Calculated properties

Formula, Symmetry, System, Theory, Remark, Result
CH3CHCH2(a) → CH3CHCH(a) + H(a) on the Rh(211) facet, -, -, harmonic transition-state theory on optB88-vdW//rev-vdW-DF2, the same calculation in rev-vdW-DF2 missed its lab check on barriers, "200 °C forward rate constant, log10(k/s⁻¹) 8.9; 300 °C forward rate constant, log10(k/s⁻¹) 9.6; 400 °C forward rate constant, log10(k/s⁻¹) 10.1; log10 kb (s⁻¹ per site, unit coverages) at 300 °C 8.6; log10 γ at 300 °C, γ = reaction probability per gas-surface collision 0.0"
polar orthorhombic ZrO2 (space group 29) with a cation-site Ti fraction of 6.25%, -, "(001) layer under equibiaxial strain of -2%, one Zr30Ti2O64 special quasi-random cell, domain-wall-free switching with interchange of spacer and polar sublayers", r²SCAN+rVV10, -, transition-state volume per cation 32.74 Å³; theoretical Eg (at the transition state) 3.5 eV
the reaction CH3CH2CH3* → CH3CH2CH2* + H* on Cu(111), -, -, optB88-vdW//rev-vdW-DF2, not checked against measurements, reaction energy with each species adsorbed separately 1.04 eV
InGaZnO4 (amorphous), -, "O atom (neighbours Ga at 1.87 Å (which has 4 O), Zn at 1.94 Å (5 O), Zn at 2.07 Å (4 O)), defect-free quenched configuration #5, spectral broadening 1 eV, measured ZnO peak used as the energy calibration standard", r²SCAN with half a core hole, such values missed their lab check; a learned potential made the glass, "E_onset (O K-edge, σ = 0.25 Mb) 531.85 eV; O K-edge XAS centroid (528–548 eV) 538.92 eV; location of the 1st of 3 maxima in the O K-edge absorption cross-section 534.6 eV; absorption peak position E_peak at the O K edge (peak 2 of 3) 540.8 eV; photon energy at the 3rd of 3 O K-edge absorption maxima 544.8 eV"
defect complex V_O + 2 H near the heterointerface of an amorphous Al2O3 film on amorphous InGa3Zn2O8, -, at a depth of 0.4 Å in amorphous Al2O3 from interface 2, HISS, one site in one model; includes a wider rearrangement of the stack; a lower structure may be missing; the passivant doesn't stay bonded at the defect; an unsure charge correction; not checked against measurements, "total binding energy with respect to 2 isolated H atoms (positive = stable), Fermi level at the a-InGa3Zn2O8 valence band edge 11.45 eV; binding energy against dissociation into 2 free H atoms (positive = bound), at EF = EV + Eg/2 of amorphous InGa3Zn2O8 7.64 eV"
aqueous cleavage of the Ti-N bond of Ti(OH)3-NHTi(OH)3 (a cluster model of the oxidised surface of a nitride of Ti) by HF2⁻ with NH4⁺, -, "via initial addition of the incoming ligand to the metal, 1 M etchant as a preformed complex, 3 added explicit waters", r²SCAN-D4/SMD//B3LYP-D4, "this method missed its lab check; includes the metal's uptake of water; the metal may hold too few waters; forms with a further bridge, which can be much lower, were left out", "G_rel of the product complex (25 °C, reference: infinitely separated reactants) -116.9 kJ/mol"
ordered Ga0.125Al0.875N, Cm, "W incorporated on the Al sublattice, ordered compound, not a random alloy, Wyckoff site 4b, 4 × N at d_avg = 1.89 Å", G0W0@r²SCAN + r²SCAN relaxation energies, "spin-orbit coupling matters here, and is left out; less sure for a partly filled d or f shell; an unsure finite-size correction; the host's gap may be too narrow; not converged with the cell's size; not checked against measurements", (+3/+2) charge transition level above the VBM 1.86 eV
"polar orthorhombic Hf0.5Zr0.5O2 (S.G. 29, Pca21), 3.12% O site vacancies, uncompensated", -, "(001)-oriented film, ε = 0% (biaxial), one Hf16Zr16O62 special quasirandom structure, monodomain, x1 along the long cell axis, x3 along P referenced to fluorite", LDA, not checked against measurements, e33 -1.97 C/m²; e31 -1.10 C/m²; e32 -1.48 C/m²; e15 -0.15 C/m²; e24 0.73 C/m²
amorphous SiO2 with 4.1 OH/nm², -, "reaction O-H* + (O)2Si(OEt)2* → (O)3Si(OEt)* + EtOH (later ligand exchange; following O-H* + Si(OEt)4 → O-Si(OEt)3* + EtOH and then O-H* + O-Si(OEt)3* → (O)2Si(OEt)2* + EtOH; the grafted Si is bonded to two O of the surface), A = 1.45 nm² per surface cell", rev-vdW-DF2//r²SCAN+rVV10, not checked against measurements; may be largely strain; one patch of a glass that a learned potential made, reaction energy to the separated products 1.56 eV; surface reaction energy excluding product desorption 0.79 eV; energy needed to release the adsorbed product into the gas phase 0.77 eV
"SiH2I2/hydroxylated α-Al2O3(0001), bridging OH density 15.3 nm⁻²", -, associative (non-dissociative) adsorption at 0.73 nm⁻², r²SCAN+rVV10, not checked against measurements, adsorbate binding energy Eb (more negative = stronger binding) -0.75 eV
"2×1-reconstructed Si(001) with unrebonded SB steps, otherwise H-terminated", -, "reaction GeH3* + H* → GeH2* + H2(g) (elimination from an adsorbed fragment; the group's H leaves with the other site's H) at two neighbouring atoms of a step's edge (Si-GeH3 and Si-H), A = 4.73 nm² per surface cell", rev-vdW-DF2//r²SCAN+rVV10, not checked against measurements; other bonds change too; the path's product lies well above the lowest, reaction energy to the separated products 2.12 eV; surface reaction energy excluding product desorption 2.06 eV; energy needed to release the adsorbed product into the gas phase 0.06 eV
"aqueous conversion of [ZnF3(H2O)2]⁻ (trigonal bipyramidal, singlet) to [ZnF3(H2O)]⁻ (tetrahedral, singlet)", -, H₂O(l) used to balance the equation, r²SCAN-D4/SMD//B3LYP-D4 with no outer waters, not checked against measurements, "standard Gibbs energy change (ΔG°, 25 °C) -7.2 kJ/mol"